{"formula": "methylated amorphous SiO2 as a model for SiOCH, with 2.8 Si–CH3 nm⁻² and 1.4 OH nm⁻²", "case": "reaction O-H* + MoOF4 → O-MoOF3* + HF, surface cell area 1.45 nm², p = 10 Pa", "xc": "transition-state theory on optB88-vdW//r²SCAN+rVV10", "remark": "not checked against measurements; one patch of a glass that a learned potential made; the slab may have a lower form", "Arrhenius activation energy for desorption of the gaseous product at 250 °C [eV]": 0.43, "log10 k in s⁻¹ for the product desorption step at 250 °C": 12.1}
{"formula": "bare TiN(100) surface", "case": "reaction [C4H9S]* + MoCp2H2 → H* + [C4H9S]MoH(C5H5)2 (MoCp2H2 = bis(cyclopentadienyl)dihydridomolybdenum) at a full inhibitor layer of butanethiol (bound by BuSH → C4H9S* + ½ H2; 5.6 per nm²), less one molecule per cell,, surface cell area 1.78 nm², p = 10 Pa", "xc": "transition-state theory on rev-vdW-DF2//r²SCAN+rVV10", "remark": "not checked against measurements; other bonds change too; the reference layer relaxed to a lower form; with estimated vibrations", "Arrhenius activation energy for desorption of the gaseous product at 250 °C [eV]": 0.74, "log10 k in s⁻¹ for the product desorption step at 250 °C": 12.4}
{"formula": "amorphous HfO2 surface bearing 6.7 OH groups per nm²", "case": "reaction O-H* + Ti(NMe2)4 → O-Ti(NMe2)3* + HNMe2 (Ti(NMe2)4 = tetrakis(dimethylamido)titanium), surface cell area 1.19 nm², p = 10 Pa", "xc": "transition-state theory on ωB97M-V//r²SCAN+rVV10", "remark": "not checked against measurements; one patch of a glass that a learned potential made; other bonds change too", "Arrhenius activation energy for desorption of the gaseous product at 250 °C [eV]": 0.75, "log10 k in s⁻¹ for the product desorption step at 250 °C": 12.1}
{"formula": "NH2/NH-terminated amorphous Si3N4 (4.3 NH2/nm², 4.3 NH/nm²)", "case": "reaction [CH3O3S]* + Ru(tmm)(CO)3 → [CH3O3S]Ru(tmm)(CO)2* + CO (Ru(tmm)(CO)3 = tricarbonyl(trimethylenemethane)ruthenium) at a full inhibitor layer of methanesulfonic acid (bound by MeSO3H + NH2* → CH3SO3* + NH3; 3.4 per nm²), surface cell area 1.16 nm², p = 10 Pa", "xc": "transition-state theory on optB88-vdW//r²SCAN+rVV10", "remark": "not checked against measurements; its edge-sharing tetrahedra may be unusually reactive; one patch of a glass that a learned potential made; the slab has a lower form; with estimated vibrations", "Arrhenius activation energy for desorption of the gaseous product at 250 °C [eV]": 0.15, "log10 k in s⁻¹ for the product desorption step at 250 °C": 12.1}
{"formula": "bare C54-phase TiSi2(001)", "case": "reaction [C4H10O3P]H* + Hf(NMe2)4 → [C4H10O3P]Hf(NMe2)3* + HNMe2 (Hf(NMe2)4 = tetrakis(dimethylamido)hafnium) at a full inhibitor layer of butylphosphonic acid (bound by BuPO3H2 → PC4H10O3* + H*; 3.8 per nm²), surface cell area 1.57 nm², p = 10 Pa", "xc": "transition-state theory on optB88-vdW//r²SCAN+rVV10", "remark": "not checked against measurements; other bonds change too; the slab has a lower form; with estimated vibrations", "Arrhenius activation energy for desorption of the gaseous product at 250 °C [eV]": 0.93, "log10 k in s⁻¹ for the product desorption step at 250 °C": 9.6}
{"formula": "amorphous Ta2O5 with 4.7 OH per nm²", "case": "reaction O-H* + Ru(EtCp)2 → O-Ru(EtCp)* + EtCpH (Ru(EtCp)2 = bis(ethylcyclopentadienyl)ruthenium) at a full inhibitor layer of acetylacetone (enol) (bound by Hacac + OH* → C5H7O2* + H2O; 3.1 per nm²), less one molecule per cell,, 1.27 nm² cell, gas at 10 Pa", "xc": "transition-state theory on HSE06-D3(BJ)//r²SCAN+rVV10", "remark": "not checked against measurements; one patch of a glass that a learned potential made; the slab has a lower form; with estimated vibrations", "Arrhenius activation energy for desorption of the gaseous product at 250 °C [eV]": 1.18, "log10 k in s⁻¹ for the product desorption step at 250 °C": 8.2}
{"formula": "amorphous Al2O3 surface bearing 7.2 OH groups per nm²", "case": "reaction O-H* + RuCp2 → O-Ru(C5H5)* + CpH (RuCp2 = bis(cyclopentadienyl)ruthenium), surface cell area 1.11 nm², p = 10 Pa", "xc": "transition-state theory on HSE06-D3(BJ)//r²SCAN+rVV10", "remark": "not checked against measurements; one patch of a glass that a learned potential made; the slab has a lower form", "Arrhenius activation energy for desorption of the gaseous product at 250 °C [eV]": 0.61, "log10 k in s⁻¹ for the product desorption step at 250 °C": 12.7}
{"formula": "hydroxylated monoclinic ZrO2 (-111) surface with a bridging OH density of 4.5 nm⁻²", "case": "reaction C6H11O* + H2O → C6H12O + OH* at a full inhibitor layer of 3-hexyne (bound by hexyne + H* → C6H11*; 3.0 per nm²), surface cell area 1.33 nm², p = 10 Pa", "xc": "transition-state theory on optB88-vdW//r²SCAN+rVV10", "remark": "r2SCAN+rVV10 missed its lab check on layers' densities and losses", "Arrhenius activation energy for desorption of the gaseous product at 250 °C [eV]": 1.01, "log10 k in s⁻¹ for the product desorption step at 250 °C": 8.6}
{"formula": "Cu2O(100) with 5.6 bridging OH per nm² (a model of copper's native oxide)", "case": "reaction O-H* + Ta(NMe2)5 → O-Ta(NMe2)4* + HNMe2 (Ta(NMe2)5 = pentakis(dimethylamido)tantalum), 1.43 nm² cell, gas at 10 Pa", "xc": "transition-state theory on rev-vdW-DF2//r²SCAN+rVV10", "remark": "not checked against measurements", "Arrhenius activation energy for desorption of the gaseous product at 250 °C [eV]": 0.62, "log10 k in s⁻¹ for the product desorption step at 250 °C": 12.9}
{"formula": "amorphous TiO2 surface bearing 4.1 OH groups per nm²", "case": "reaction O-H* + Hf(NMe2)4 → O-Hf(NMe2)3* + HNMe2 (Hf(NMe2)4 = tetrakis(dimethylamido)hafnium) at a full inhibitor layer of trimethoxy(propyl)silane (bound by Si(nPr)(OMe)3 + H* → SiC5H13O2* + CH4O; 2.0 per nm²), surface cell area 1.46 nm², p = 10 Pa", "xc": "transition-state theory on optB88-vdW//r²SCAN+rVV10", "remark": "not checked against measurements; one patch of a glass that a learned potential made; other bonds change too; with estimated vibrations", "Arrhenius activation energy for desorption of the gaseous product at 250 °C [eV]": 0.75, "log10 k in s⁻¹ for the product desorption step at 250 °C": 10.8}
{"formula": "AlN(0001) with a mixed 3:1 NH2:NH3 termination, one group on every top Al atom", "case": "reaction N-H* + MoO2Cl2 → N-MoO2Cl* + HCl, surface cell area 1.00 nm², p = 10 Pa", "xc": "transition-state theory on ωB97M-V//r²SCAN+rVV10", "remark": "not checked against measurements; other bonds change too; the adsorbed by-product has given its proton to another atom; the polar slab has an unscreened field", "Arrhenius activation energy for desorption of the gaseous product at 250 °C [eV]": 0.63, "log10 k in s⁻¹ for the product desorption step at 250 °C": 10.5}
{"formula": "bare Cu(111) slab", "case": "reaction [C6H6N]* + HfCp2Cl2 → Cl* + [C6H6N]Hf(C5H5)2Cl (HfCp2Cl2 = dichlorobis(cyclopentadienyl)hafnium) at a full inhibitor layer of aniline (bound by aniline → C6H6N* + ½ H2; 5.4 per nm²), less one molecule per cell,, surface cell area 1.48 nm², p = 10 Pa", "xc": "transition-state theory on optB88-vdW//r²SCAN+rVV10", "remark": "not checked against measurements; a surface atom is drawn up, over an unknown barrier; with estimated vibrations", "Arrhenius activation energy for desorption of the gaseous product at 250 °C [eV]": 1.63, "log10 k in s⁻¹ for the product desorption step at 250 °C": 3.0}
{"formula": "amorphous WO3 with 4.1 × 10¹⁴ OH/cm² (model of W native oxide)", "case": "reaction O-H* + Ru(dmpd)2 → O-Ru(dmpd)* + Hdmpd (Ru(dmpd)2 = bis(2,4-dimethylpentadienyl)ruthenium), surface cell area 1.46 nm², p = 10 Pa", "xc": "transition-state theory on optB88-vdW//r²SCAN+rVV10", "remark": "not checked against measurements; one patch of a glass that a learned potential made", "Arrhenius activation energy for desorption of the gaseous product at 250 °C [eV]": 1.00, "log10 k in s⁻¹ for the product desorption step at 250 °C": 10.3}
{"formula": "H-terminated Si(110) (one H per top-layer Si atom)", "case": "reaction Si-H* + Si2H6 → Si-SiH3* + SiH4, surface cell area 1.25 nm², p = 10 Pa", "xc": "transition-state theory on HSE06-D3(BJ)//r²SCAN+rVV10", "remark": "not checked against measurements", "Arrhenius activation energy for desorption of the gaseous product at 250 °C [eV]": 0.12, "log10 k in s⁻¹ for the product desorption step at 250 °C": 12.1}
{"formula": "Co native oxide surface model: wurtzite CoO(0001), 5.7 OH/nm², all bridging", "case": "reaction [C6H6N]* + Hf(NMe2)4 → NMe2* + [C6H6N]Hf(NMe2)3 (Hf(NMe2)4 = tetrakis(dimethylamido)hafnium) at a full inhibitor layer of aniline (bound by aniline + OH* → C6H6N* + H2O; 3.6 per nm²), less one molecule per cell,, surface cell area 1.40 nm², p = 10 Pa", "xc": "transition-state theory on r²SCAN+rVV10", "remark": "not checked against measurements; in the adsorbed product the ligand only bridges to the surface; with estimated vibrations", "Arrhenius activation energy for desorption of the gaseous product at 250 °C [eV]": 1.17, "lg(A/s⁻¹), desorption of the gaseous product, T = 250 °C": 21.0, "log10 k in s⁻¹ for the product desorption step at 250 °C": 9.7}
{"formula": "4H-SiC(0001), with one OH on each top Si atom", "case": "reaction O-H* + HfCl4 → O-HfCl3* + HCl, 0.98 nm² cell, gas at 10 Pa", "xc": "transition-state theory on r²SCAN+rVV10", "remark": "not checked against measurements; on the hexagonally stacked one of this polytype's two terraces; with estimated vibrations", "Arrhenius activation energy for desorption of the gaseous product at 250 °C [eV]": 0.31, "lg(A/s⁻¹), desorption of the gaseous product, T = 250 °C": 14.6, "log10 k in s⁻¹ for the product desorption step at 250 °C": 11.7}
{"formula": "amorphous MoO3, OH coverage 4.1 nm⁻² (native MoOx model)", "case": "reaction O-H* + Hf(NMe2)4 → O-Hf(NMe2)3* + HNMe2 (Hf(NMe2)4 = tetrakis(dimethylamido)hafnium) at a full inhibitor layer of aniline (bound by aniline + OH* → C6H6N* + H2O; 2.7 per nm²), surface cell area 1.46 nm², p = 10 Pa", "xc": "transition-state theory on optB88-vdW//r²SCAN+rVV10", "remark": "not checked against measurements; a structure isn't fully relaxed; one patch of a glass that a learned potential made; with estimated vibrations", "Arrhenius activation energy for desorption of the gaseous product at 250 °C [eV]": 0.89, "log10 k in s⁻¹ for the product desorption step at 250 °C": 10.1}